Computed values

At the HSE06 level, Rh_i in hexagonal gallium nitride (charge +2, spin 1/2, about Cs symmetry, nucleus: Ga with 4 N at 1.92 to 1.96 Å, 3.88 Å from the atom with the most spin) shows a ⁶⁹Ga nuclear quadrupole coupling eQV_zz/h of 12.2 MHz, an EFG asymmetry parameter η of 0.48, a net spin within the atom's Voronoi cell of 0.009 electrons, a PAW-sphere s spin population of the atom of 0.002 electrons, a p contribution to the site's PAW-sphere spin magnetisation of 0.005 electrons and a d contribution to the site's PAW-sphere spin magnetisation of 0.002 electrons.